Task: estimate the HSE06 result for Sc₆C₂Bi₃(101) surface in I4/mmm, No. 139 (13.0 Å thick layer).
Answer: N(E) within ~0.2 eV of EF 0.368 states/eV per atom

Task: estimate the PBEsol result for the (11-20) surface of Sr2PdCuAs2 in P-6m2 (6.3 Å film).
Answer: N(E) within ~0.2 eV of EF 0.798 states/eV per atom

Task: estimate the vdW-DF3-opt1 result for La₂PdGe₂(010) surface in C2/m, No. 12 (8.8 Å thick layer).
Answer: N(E) within ~0.2 eV of EF 0.665 states/eV per atom

Q: What does r²SCAN+D3(BJ) give for IrNiSe₄ in C2/m, No. 12?
A: The N(E) within ~0.2 eV of EF is 0.361 states/eV per atom.

Task: estimate the rMS-RPBEl result for Ti₂Rh₃ in I4/mmm, No. 139.
Answer: N(E) within ~0.2 eV of EF 0.702 states/eV per atom

Q: What does HISS give for YCo₂Zn in R3m, No. 160?
A: The N(E) within ~0.2 eV of EF is 0.269 states/eV per atom, the DOS spin polarization near EF is 73.55 % and the maximum local spin moment is 1.990 Bohr magnetons.

Task: estimate the r²SCAN+D3(BJ) result for Y₂Cu₂O₅(100) surface in C2/m, No. 12 (11.5 Å thick layer).
Answer: N(E) within ~0.2 eV of EF 0.295 states/eV per atom

Task: estimate the HSE12s result for La₃Pd₂NiSn₃(101̄0) surface in P6̄2m, No. 189 (13.1 Å thick layer).
Answer: N(E) within ~0.2 eV of EF 0.421 states/eV per atom

Q: What does LDA give for CoPt₃Ni₃(010) surface in Imm2, No. 44 (9.0 Å thick layer)?
A: The N(E) within ~0.2 eV of EF is 1.488 states/eV per atom, the DOS spin polarization near EF is -55.55 % and the maximum local spin moment is 1.966 Bohr magnetons.

Q: What does WC give for the (110) surface of MoPt2Ag in P4/mmm (3.9 Å film) (remark: doubtful)?
A: The N(E) within ~0.2 eV of EF is 1.032 states/eV per atom.

Q: What does rev-vdW-DF2 give for La₃CSb(101̄0) surface in P6₃/mmc, No. 194 (18.1 Å thick layer)?
A: The N(E) within ~0.2 eV of EF is 1.101 states/eV per atom.

Task: estimate the HISS result for Ta₅W₄(110) surface in I4/mmm, No. 139 (6.8 Å thick layer) (remark: doubtful: the average over energy may be far from the value at the Fermi level itself, and can even change the other way).
Answer: N(E) within ~0.2 eV of EF 0.725 states/eV per atom

Task: estimate the LDA result for ZrTiSi in I4/mmm, No. 139.
Answer: N(E) within ~0.2 eV of EF 0.931 states/eV per atom

Task: estimate the LDA result for LaGaAl₃(100) surface in I4mm, No. 107 (10.6 Å thick layer) (remark: doubtful).
Answer: N(E) within ~0.2 eV of EF 0.503 states/eV per atom

Q: What does optPBE-vdW give for Hf₂Ni₂Zn₃ in C2/m, No. 12?
A: The N(E) within ~0.2 eV of EF is 0.577 states/eV per atom.

Task: estimate the r2SCAN result for a slab cut parallel to the (101̄0) plane of La₆In₂Sb (about 8 Å thick, orientation given in the ordered crystal's axes, with aluminum in place of the outermost indium).
Answer: N(E) within ~0.2 eV of EF 1.510 states/eV per atom